First-principles data

According to r²SCAN+rVV10, TiSi [Cmmm] has a density of states within about 0.2 eV of the Fermi energy of 0.524 states/eV per atom and a mean magnitude of the group velocity on the Fermi surface of 4.874 10⁵ m/s. According to PBEsol, Y substituting for Ca (next to 1 Ge and 3 Si) in Sr2Ca2SiGe [Pmn21] (1 in 8) has a ΔE_sub of 0.2 eV. According to r²SCAN+rVV10, C6NbTa3W2 [P-62m, No. 189] has a density of states within about 0.4 eV of the Fermi energy of 0.594 states/eV per atom. At the HSE03 level, CsO [Immm, No. 71] shows a calculated bandgap energy of 3.0 eV. According to PBEsol, the (11-20) face of BInNSb [P3m1, No. 156] (3.6 Å thick layer) has a CBM depth below vacuum of 3.9 eV. According to r²SCAN+rVV10, a two-dimensional crystal of Br2GeLa2 [R-3m, No. 166] (2L) has a CBM depth below vacuum of 4.3 eV. According to PBEsol, substitutional phosphorus on the germanium site in GeSi2 [P-3m1, No. 164] (biaxially strained by +1% in the (0001) plane ({111} in cubic notation), substituted fraction 1/8) has a cell parameter a of 3.934 Å, a c of 9.337 Å, an average distance from the dopant site to its 4 nearest neighbors of 2.368 Å and an atomic volume change ΔΩ/Ω_0 of -1.445 %. According to PBEsol, a neutral S vacancy (site 4 of 10) in Hf2ZrNb2S10 [P1] (30-atom cell) has a density of states within about 0.4 eV of the Fermi energy of 0.246 states/eV per atom. At the PBEsol level, the (0 0 1) face of α-O4Sr2V [I4/mmm, No. 139] (6.3 Å thick layer) shows a specific surface energy of 0.7 J/m². According to PBE0, YSc2Al2N5 [C2/m] has a calculated bandgap energy of 2.4 eV. According to PET-OMat-S (machine-learned potential), substitutional iron on the silicon site (site 4 of 4) in C2SiTi [P3m1, No. 156] (1 of 12 replaced) has a ΔE_sub of 2.3 eV. At the PBE+D3(BJ) level, the (1 1 0) face of chalcopyrite AgGaS2 (6.0 Å thick layer) (remark: doubtful: it includes the strain energy of another functional's geometry) shows a specific surface energy of 0.7 J/m². According to PBE, the (1 1 0) face of BiLiPd2 [Fm-3m, No. 225] (9.1 Å thick layer) has a calculated bandgap energy of 0.0 eV. At the HSE06@PBE level, a two-dimensional crystal of CdCl2 [R-3m, No. 166] (1 layer thick) shows a CBM depth below vacuum of 3.7 eV. According to PBEsol, the (1 0 0) face of ordered RuGe0.5Si0.5 [P21, No. 4] (14.3 Å thick layer) has an average distance from each atom to its closest neighbor of 2.422 Å, a film thickness measured between the outermost atomic centers of 12.79 Å and a shortest interatomic distance d_min of 2.374 Å. According to LDA, the (0 1 0) face of Al6As4PSb [Cm, No. 8] (12.3 Å thick layer) has a CBM depth below vacuum of 4.4 eV. According to HSE06@PBE, a sheet of BiSbTe3 [R3m] (2 layers) has a calculated bandgap energy of 0.7 eV. According to HSE06@PBE, the (0 0 1) face of O4SeZn [P2/c, No. 13] (9.6 Å thick layer) (remark: doubtful: the cells may differ in a second way, such as a distortion that only some of them made, so their differences needn't come from the stated change) has a valence band maximum below the vacuum level of 9.6 eV. According to r2SCAN, AlAsGaInSb2 [Pm, No. 6] has a mean As–neighbor distance (4 nearest neighbors) of 2.566 Å and a mean Sb–neighbor distance (4 nearest neighbors) of 2.706 Å. According to WC, a (100) slab of ordered W0.5Mo0.5Si2 (thickness ≈ 8 Å, indexed as {001} in the underlying tetragonal cell, Ge substituted for the outermost Si) has a WF of 4.3 eV. According to PBE+D3(BJ), substitutional vanadium on the tantalum site in S4TaW [P-6m2, No. 187] (+1% (0001) epitaxial strain, dopant fraction 1/4) has a density of states within about 0.4 eV of the Fermi energy of 0.306 states/eV per atom, a spin polarization around the Fermi energy of -8.57 %, a M_tot per cell of 1.663 μB and a largest atomic spin magnetic moment of 0.981 μB. At the rev-vdW-DF2 level, the (1 0 0) face of Al5Zn2 [C2/m, No. 12] (9.4 Å thick layer) shows a density of states within about 0.2 eV of the Fermi energy of 0.437 states/eV per atom. At the PBE level, the (11-20) surface of PbCdTe2 [R-3m] (8.8 Å film) shows a valence band maximum below the vacuum level of 4.7 eV. At the PBEsol level, the (11-20) surface of InGa2AlSb4 [P3m1] (4.4 Å film) shows a CBM depth below vacuum of 3.8 eV.